DFT results

| Formula | Space group | Method | Highest zone-centre vibration of the computed cell [cm⁻¹] |
|---|---|---|---|
| TlCdCl | P4/nmm | PET-OMat-S (machine-learned potential) | 96.55 |